Within DFT (r2SCAN), TaPt2Cu [No. 59] is found to have a magnitude of the Cu quadrupole coupling constant of 11.6 MHz and a position of the highest-frequency peak in the copper NQR spectrum of 5.89 MHz.
SrLa2SnN4 [No. 63] was studied in DFT (r2SCAN), where its magnitude of the La quadrupole coupling constant equals 38.1 MHz, its position of the highest-frequency peak in the lanthanum NQR spectrum equals 8.17 MHz, its electric field gradient V_zz at Sn equals -12.5 ×10²¹ V/m² and its asymmetry parameter of the electric field gradient at Sn equals 0.34.
CsLiPuTe3 [Cmcm] was studied in r2SCAN+rVV10, where its magnitude of the Li quadrupole coupling constant equals 0.043 MHz and its position of the highest-frequency peak in the lithium NQR spectrum equals 0.024 MHz.
Within r2SCAN+rVV10, SrCa8Sb6 [R-3] is found to have a magnitude of the Sb quadrupole coupling constant of 34.9 MHz and a position of the highest-frequency peak in the antimony NQR spectrum of 9.45 MHz.
Within DFT (r2SCAN), BaLa2Pt9 [No. 166] is found to have a magnitude of the La quadrupole coupling constant of 16.1 MHz and a position of the highest-frequency peak in the lanthanum NQR spectrum of 3.46 MHz.
Within r2SCAN+U, Mg2Nb2MoO8 [No. 15] is found to have a magnitude of the Nb quadrupole coupling constant of 41.8 MHz, a position of the highest-frequency peak in the niobium NQR spectrum of 6.87 MHz, an electric field gradient V_zz at Mo of 1.84 ×10²¹ V/m², an asymmetry parameter of the electric field gradient at Mo of 0.20, a magnitude of the Mo quadrupole coupling constant of 0.979 MHz and a position of the highest-frequency peak in the molybdenum NQR spectrum of 0.291 MHz.
Within r2SCAN+rVV10, Fr2CuVS4 [Fddd] is found to have a magnitude of the S quadrupole coupling constant of 5.69 MHz and a position of the highest-frequency peak in the sulfur NQR spectrum of 3.15 MHz.
Within DFT (r2SCAN), Sc2AlB2 [No. 65] is found to have a magnitude of the Al quadrupole coupling constant of 0.731 MHz, a position of the highest-frequency peak in the aluminum NQR spectrum of 0.217 MHz, an electric field gradient V_zz at B of 0.72 ×10²¹ V/m², an asymmetry parameter of the electric field gradient at B of 0.44, a magnitude of the B quadrupole coupling constant of 0.704 MHz and a position of the highest-frequency peak in the boron NQR spectrum of 0.363 MHz.
Ca2Co2RhIr2B4 [No. 69] was studied in DFT (r2SCAN), where its magnitude of the B quadrupole coupling constant equals 0.685 MHz and its position of the highest-frequency peak in the boron NQR spectrum equals 0.345 MHz.
Within DFT (r2SCAN), SrZnGaAl2 [I4mm] is found to have a magnitude of the Zn quadrupole coupling constant of 5.89 MHz, a position of the highest-frequency peak in the zinc NQR spectrum of 1.77 MHz, an electric field gradient V_zz at Ga of -2.59 ×10²¹ V/m², an asymmetry parameter of the electric field gradient at Ga of 0.00, a magnitude of the Ga quadrupole coupling constant of 10.7 MHz and a position of the highest-frequency peak in the gallium NQR spectrum of 5.35 MHz.
Within DFT (r2SCAN), Ta4GeSi [No. 124] is found to have a magnitude of the Ge quadrupole coupling constant of 57.1 MHz, a position of the highest-frequency peak in the germanium NQR spectrum of 9.52 MHz, an electric field gradient V_zz at Si of 4.25 ×10²¹ V/m² and an asymmetry parameter of the electric field gradient at Si of 0.00.
InMoO4 [No. 65] was studied in r2SCAN+U, where its magnitude of the Mo quadrupole coupling constant equals 3.24 MHz and its position of the highest-frequency peak in the molybdenum NQR spectrum equals 0.964 MHz.